Relaxed structures from a DFT study of the aqueous cleavage of the Si-Si bond of Si(SiH3)2(OH)-SiH3 (a cluster model of silicon) by HF; 1 further explicit water

They can include metastable forms and fragments. Learned potentials proposed many of the starting structures.

The reactants' complex (1 F, 13 H, 2 O and 4 Si atoms, singlet), relaxed in B3LYP-D4 in a continuum of water:
20
pbc="F F F"
O 1.254 0.437 0.339
Si -0.113 -0.406 -0.181
Si 0.614 -2.524 -0.889
Si -1.133 0.755 -1.956
Si -1.639 -0.613 1.599
F 3.625 -0.23 0.298
O 0.807 2.884 1.23
H 1.112 1.366 0.69
H 1.589 -2.404 -2.005
H -0.569 -3.289 -1.361
H 1.254 -3.266 0.229
H -2.369 0.042 -2.377
H -0.217 0.857 -3.124
H -1.501 2.131 -1.526
H -2.845 -1.35 1.138
H -2.059 0.731 2.081
H -1.032 -1.352 2.739
H 2.676 0.039 0.315
H 0.388 2.87 2.106
H 0.158 3.322 0.656

The products' complex (1 F, 13 H, 2 O and 4 Si atoms, singlet), relaxed in B3LYP-D4 in a continuum of water:
20
pbc="F F F"
O -1.266 -0.75 -0.051
Si -0.339 -0.479 -1.373
Si 1.907 -1.113 -1.023
Si -0.723 1.719 -2.125
Si -0.514 1.661 2.133
F -0.882 -1.46 -2.578
O -0.364 -2.461 1.79
H 0.276 -2.016 2.369
H 1.983 -2.563 -0.702
H 2.494 -0.337 0.099
H 2.699 -0.852 -2.254
H 0.051 2.68 -1.298
H -0.287 1.847 -3.54
H -2.169 2.051 -2.03
H -0.949 0.468 2.898
H -0.168 2.747 3.085
H -1.61 2.126 1.249
H 0.133 -3.196 1.396
H -0.953 -1.405 0.633
H 0.681 1.333 1.322

An intermediate (1 F, 13 H, 2 O and 4 Si atoms, singlet), relaxed in B3LYP-D4 in a continuum of water:
20
pbc="F F F"
O -1.452 0.41 -0.784
Si -0.219 -0.797 -0.128
Si 1.437 -1.718 -1.535
Si -0.453 -1.64 2.061
Si 1.159 1.089 0.562
F -1.411 -1.925 -0.755
O -1.517 2.948 -0.738
H -2.276 0.081 -1.184
H 1.383 -3.203 -1.648
H 2.812 -1.346 -1.098
H 1.254 -1.17 -2.911
H -1.621 -0.976 2.71
H 0.742 -1.328 2.893
H -0.689 -3.11 2.137
H 0.565 2.001 1.59
H 2.391 0.522 1.189
H 1.64 1.989 -0.534
H -0.803 3.385 -1.231
H -1.5 3.348 0.147
H -1.443 1.439 -0.744

An intermediate (1 F, 13 H, 2 O and 4 Si atoms, singlet), relaxed in B3LYP-D4 in a continuum of water:
20
pbc="F F F"
O 0.062 -1.135 -1.348
Si 1.334 -0.416 -0.511
Si 1.643 1.845 -1.101
Si 1.115 -1.006 1.756
Si -1.768 1.735 0.964
F 2.657 -1.21 -1.082
O -2.261 -1.436 -0.376
H -2.368 -0.618 0.232
H 1.831 2.651 0.13
H 0.472 2.351 -1.858
H 2.858 1.984 -1.95
H 2.126 -2.046 2.093
H -0.237 -1.548 2.031
H 1.364 0.19 2.598
H -0.455 1.001 0.616
H -2.544 0.41 1.204
H -2.211 1.835 -0.498
H -0.013 -0.99 -2.307
H -2.291 -2.228 0.195
H -1.311 -1.368 -0.788
